With r2SCAN+rVV10, we obtain for glassy Zn0.53In0.27Si0.2O1.33 (remark: a learned potential made the glass) a density of 5.283 g/cm³, a Young's modulus of 87.6 GPa, a mean coordination of the cations of 4.51, a mean bond length of 1.978 Å and a formation energy of -1.97 eV/atom.

With r2SCAN+rVV10, we obtain for glassy Zr0.36Hf0.26Nb0.23Al0.15O2.04 (remark: a learned potential made the glass) a density of 6.092 g/cm³, a Young's modulus of 131 GPa, a mean coordination of the cations of 6.11, a mean bond length of 2.060 Å and a formation energy of -3.41 eV/atom.

With r2SCAN+rVV10, we obtain for glassy Ti0.52Ta0.3Al0.18O2.06 (remark: a learned potential made the glass) a density of 5.239 g/cm³, a Young's modulus of 112 GPa, a mean coordination of the cations of 5.43, a mean bond length of 1.926 Å and a formation energy of -3.18 eV/atom.

Calculations on melt-quenched amorphous Mo0.61Si0.39 with r²SCAN (remark: a learned potential made the glass) yield a density of 7.827 g/cm³, a mean coordination of 12.2, a mean bond length of 2.777 Å and a formation energy of -0.113 eV/atom.

Calculations on glassy Sn0.56Zn0.37In0.07Ox with r2SCAN+rVV10 (remark: a learned potential made the glass) yield a density of 6.384 g/cm³, a Young's modulus of 119 GPa, a mean coordination of the cations of 5.39, a mean bond length of 2.054 Å and a formation energy of -1.72 eV/atom.

Calculations on glassy Se0.43As0.37Si0.2 with a learned potential yield a density of 3.627 g/cm³, a number density of 32.45 atoms/nm³ and a mean coordination of 2.778.

With r2SCAN+rVV10, we obtain for amorphous Zn64Zr20Sn16 oxide (remark: a learned potential made the glass) a density of 5.811 g/cm³, a Young's modulus of 110 GPa, a mean coordination of the cations of 4.93, a mean bond length of 2.038 Å and a formation energy of -2.12 eV/atom.

Calculations on glassy Te0.76Si0.24 with r2SCAN+rVV10 (remark: a learned potential made the glass) yield a density of 4.775 g/cm³, a Young's modulus of 16.2 GPa, a mean coordination of 2.53, a mean bond length of 2.605 Å and a formation energy of 0.0467 eV/atom.

With r2SCAN+rVV10, we obtain for amorphous Bi–Nb–Ga–Al–O (20.7 at.% Bi, 9.1 at.% Nb, 4.7 at.% Ga, 1.8 at.% Al and 63.6 at.% O) (remark: a learned potential made the glass) a density of 6.817 g/cm³, a Young's modulus of 53.5 GPa, a mean coordination of the cations of 5.13, a mean bond length of 2.133 Å and a formation energy of -1.98 eV/atom.

Calculations on amorphous Zn54Ga23In23 oxide with r2SCAN+rVV10 (remark: a learned potential made the glass) yield a density of 5.744 g/cm³, a Young's modulus of 92.0 GPa, a mean coordination of the cations of 4.53, a mean bond length of 2.008 Å and a formation energy of -1.70 eV/atom.

Calculations on glassy Ta0.38Zr0.3Hf0.18Lu0.14O2.12 with r2SCAN+rVV10 (remark: a learned potential made the glass) yield a density of 7.681 g/cm³, a Young's modulus of 117 GPa, a mean coordination of the cations of 6.20, a mean bond length of 2.089 Å and a formation energy of -3.43 eV/atom.

Calculations on amorphous Zn41Sn40Zr19 oxide with r2SCAN+rVV10 (remark: a learned potential made the glass) yield a density of 6.069 g/cm³, a Young's modulus of 117 GPa, a mean coordination of the cations of 5.33, a mean bond length of 2.060 Å and a formation energy of -2.10 eV/atom.

With r2SCAN+rVV10, we obtain for amorphous La64Al24Hf6Zr6 oxynitride with 22% N (remark: a learned potential made the glass) a density of 5.913 g/cm³, a Young's modulus of 89.6 GPa, a mean coordination of the cations of 5.80, a mean bond length of 2.343 Å and a formation energy of -3.09 eV/atom.

Calculations on glassy In0.56Sn0.19Zn0.19Ga0.06O1.5 with r2SCAN+rVV10 (remark: a learned potential made the glass) yield a density of 6.570 g/cm³, a Young's modulus of 102 GPa, a mean coordination of the cations of 5.39, a mean bond length of 2.103 Å and a formation energy of -1.75 eV/atom.

Calculations on glassy Sb0.42Se0.33Te0.25 with r2SCAN+rVV10 (remark: a learned potential made the glass) yield a density of 5.544 g/cm³, a Young's modulus of 21.0 GPa, a mean coordination of 2.57, a mean bond length of 2.757 Å and a formation energy of -0.105 eV/atom.

Calculations on glassy W0.79N0.21 with r²SCAN (remark: a learned potential made the glass) yield a density of 17.04 g/cm³, a mean coordination of 10.9, a mean bond length of 2.752 Å and a formation energy of 0.193 eV/atom.

With r2SCAN+rVV10, we obtain for glassy Si0.62Al0.23B0.09La0.06O1.81 (remark: a learned potential made the glass) a density of 2.633 g/cm³, a Young's modulus of 67.2 GPa, a mean coordination of the cations of 4.12, a mean bond length of 1.736 Å and a formation energy of -3.02 eV/atom.

With r2SCAN+rVV10, we obtain for glassy Zr0.3Ta0.29Ti0.21Hf0.2O2.15 (remark: a learned potential made the glass) a density of 6.662 g/cm³, a Young's modulus of 122 GPa, a mean coordination of the cations of 6.07, a mean bond length of 2.046 Å and a formation energy of -3.39 eV/atom.

Calculations on amorphous In11Ag5Se84 with r2SCAN+rVV10 (remark: a learned potential made the glass) yield a density of 4.914 g/cm³, a Young's modulus of 19.3 GPa, a mean bond length of 2.532 Å and a formation energy of -0.0747 eV/atom.

Calculations on melt-quenched amorphous Co0.6Fe0.22B0.18 with r²SCAN (remark: a learned potential made the glass) yield a density of 8.121 g/cm³, a mean coordination of 12.3, a mean bond length of 2.440 Å and a formation energy of 0.0210 eV/atom.

With r2SCAN+rVV10, we obtain for amorphous As18Se82 (remark: a learned potential made the glass) a density of 4.278 g/cm³, a Young's modulus of 12.7 GPa, a mean coordination of 2.17, a mean bond length of 2.391 Å and a formation energy of 0.0409 eV/atom.

With a learned potential, we obtain for glassy silicon magnesium oxynitride (Mg/(Si+Mg) = 0.18, N/(N+O) = 0.09) a density of 2.422 g/cm³, a number density of 72.76 atoms/nm³ and a mean coordination of the cations of 4.093.

Calculations on glassy Se0.66Sb0.27As0.07 with r2SCAN+rVV10 (remark: a learned potential made the glass) yield a density of 4.984 g/cm³, a Young's modulus of 19.3 GPa, a mean bond length of 2.576 Å and a formation energy of -0.109 eV/atom.

Calculations on amorphous Hf54La24Zr12Si10 oxide with r2SCAN+rVV10 (remark: a learned potential made the glass) yield a density of 7.500 g/cm³, a Young's modulus of 116 GPa, a mean coordination of the cations of 6.34, a mean bond length of 2.195 Å and a formation energy of -3.67 eV/atom.

Calculations on amorphous In63Ga20Sn17 oxide with r2SCAN+rVV10 (remark: a learned potential made the glass) yield a density of 6.564 g/cm³, a Young's modulus of 112 GPa, a mean coordination of the cations of 5.50, a mean bond length of 2.098 Å and a formation energy of -1.82 eV/atom.

With r2SCAN+rVV10, we obtain for amorphous Hf29In26Sn24Ga21 oxide (remark: a learned potential made the glass) a density of 7.215 g/cm³, a Young's modulus of 119 GPa, a mean coordination of the cations of 5.62, a mean bond length of 2.070 Å and a formation energy of -2.40 eV/atom.

Calculations on glassy Ta0.53Si0.47O2.27 with r2SCAN+rVV10 (remark: a learned potential made the glass) yield a density of 4.984 g/cm³, a Young's modulus of 70.2 GPa, a mean coordination of the cations of 4.73, a mean bond length of 1.811 Å and a formation energy of -2.99 eV/atom.

Calculations on glassy Hf0.61Ta0.17Zr0.17Pb0.05O2.04 with r2SCAN+rVV10 (remark: a learned potential made the glass) yield a density of 8.449 g/cm³, a Young's modulus of 126 GPa, a mean coordination of the cations of 6.30, a mean bond length of 2.110 Å and a formation energy of -3.50 eV/atom.

Calculations on glassy Zr0.47Al0.29Ta0.24O1.98 with r2SCAN+rVV10 (remark: a learned potential made the glass) yield a density of 5.746 g/cm³, a Young's modulus of 136 GPa, a mean coordination of the cations of 5.89, a mean bond length of 2.028 Å and a formation energy of -3.37 eV/atom.

With r2SCAN+rVV10, we obtain for amorphous Ge34As28Se38 (remark: a learned potential made the glass) a density of 4.668 g/cm³, a Young's modulus of 27.5 GPa, a mean coordination of 2.97, a mean bond length of 2.450 Å and a formation energy of -0.0609 eV/atom.

With r2SCAN+rVV10, we obtain for glassy Se0.72Sb0.15Ge0.13 (remark: a learned potential made the glass) a density of 4.577 g/cm³, a Young's modulus of 15.1 GPa, a mean coordination of 2.46, a mean bond length of 2.475 Å and a formation energy of -0.124 eV/atom.

With r2SCAN+rVV10, we obtain for amorphous Al54La46 oxynitride with 38% N (remark: a learned potential made the glass) a density of 4.982 g/cm³, a Young's modulus of 106 GPa, a mean coordination of the cations of 5.18, a mean bond length of 2.241 Å and a formation energy of -2.64 eV/atom.